First-principles data

We ran HSE12s on cubic ordered PuSb0.25P0.75 (space group Pm-3m, #221) (remark: doubtful: it includes the strain energy of another functional's geometry) and found that its enthalpy of mixing ΔH_mix from the Fm-3m end members PuSb and PuP is 3.151 meV atom⁻¹.